Simulation summary

At the r²SCAN+rVV10 level, Cu2HgSiSe3S [Cm] shows a D_calc of 6.08 g/cm³, an E_compound − E_competing phases of 11 meV per atom and an E_coh of 3.50 eV atom⁻¹.